First-principles data

1. Ba2NpCl8 (C2/m): r2SCAN+rVV10 site moments (Np) 2.90 μB
2. RbMnPuCl6 (P-31c): r2SCAN+U+rVV10 site moments (Mn) 4.50 μB, site moments (Pu) -4.70 μB, site moments (Cl) 0.04 μB
3. RbBaMnO4 (Pnma): r2SCAN+U site moments (Mn) 1.53 μB
4. Na2CrNpO6 (P21/c): r²SCAN site moments (Cr) 1.62 μB, site moments (Np) 1.08 μB
5. CsCdUI6 (P312): r2SCAN+U site moments (U) 2.86 μB
6. Mg30ZnCoO32 (P4/mmm): r2SCAN+U site moments (Co) 2.60 μB
7. Cs2TlUCl6 (Pmmn): r2SCAN+U site moments (U) 2.70 μB
8. NbMnFeAl (F-43m): r²SCAN site moments (Nb) -0.68 μB, site moments (Mn) 3.42 μB, site moments (Fe) 2.65 μB, site moments (Al) -0.05 μB
9. Tl3CoBr6 (Cmc21): r2SCAN+U+rVV10 site moments (Co) 2.57 μB
10. Rb3Ce3GeS8 (R-3m): r2SCAN+rVV10 site moments (Ce) 0.40 μB
11. CuNi4S8 (F-43m): r²SCAN site moments (Ni) 0.14 μB
12. Ag2PbNpBr8 (P-1): r2SCAN+rVV10 site moments (Np) 2.98 μB
13. Tl2MnCr2Se6 (C2/m): r²SCAN site moments (Mn) 3.50 μB, site moments (Cr) 2.93 μB
14. In2USnCl8 (P-1): r2SCAN+rVV10 site moments (U) 1.87 μB
15. Li4PaNp3S8 (R-3m): r²SCAN site moments (Pa) 1.06 μB, site moments (Np) 3.67 μB
16. LiCuSbO4 (Imma): r²SCAN site moments (Cu) 0.67 μB
17. PaHSeCl (R3m): r2SCAN+rVV10 site moments (Pa) 0.73 μB, site moments (Se) -0.04 μB
18. Zr2FeZn (P4/mmm): r²SCAN site moments (Zr) -0.37 μB, site moments (Fe) 1.86 μB, site moments (Zn) -0.04 μB
19. CrNi14Pt (P4/mmm): r²SCAN site moments (Cr) 2.89 μB, site moments (Pt) 0.40 μB
20. TiNbMnCo (P4mm): r²SCAN site moments (Ti) -0.03 μB, site moments (Nb) 0.05 μB, site moments (Mn) -0.21 μB, site moments (Co) 1.41 μB
21. LaCoRuGa2 (I-4m2): r²SCAN site moments (La) 0.11 μB, site moments (Co) -0.75 μB, site moments (Ru) 0.31 μB
22. NpBe2Si2 (P4/nmm): r²SCAN site moments (Np) 3.55 μB
23. CsK2UF6 (R3): r2SCAN+U site moments (U) 2.45 μB
24. Ca2NpMoO6 (P21/c): r2SCAN+U site moments (Np) 1.98 μB, site moments (Mo) 1.68 μB
25. CsFeVSe3 (P21/m): r²SCAN site moments (Fe) 3.29 μB, site moments (V) -1.80 μB
26. Li3CrV4O8 (C2/m): r2SCAN+U site moments (Cr) 2.42 μB
27. Rb2BaHgF8 (P2/m): r²SCAN site moments (Hg) 0.54 μB
28. NiAs-type MnSb (P63/mmc): r²SCAN site moments (Mn) 3.88 μB, site moments (Sb) -0.17 μB; vs measured: ordered moment 3.3 μB (powder, for Mn, 293 K, form factor extrapolated to H = 0, neutron diffraction), ordered moment 0.3 μB (for Sb, antiparallel to Mn moment, ferromagnetic state, neutron diffraction)
29. CuV2(P2O7)2 (P21/c): r2SCAN+U site moments (Cu) -0.68 μB, site moments (V) 1.52 μB
30. Li3NpAs2 (P-3m1): r²SCAN site moments (Np) 3.74 μB, site moments (As) -0.06 μB
31. Rb3UCl6 (P21/c): r2SCAN+U site moments (U) 2.72 μB
32. Cs3Pu(PO4)2 (C2/m): r²SCAN site moments (Pu) 4.43 μB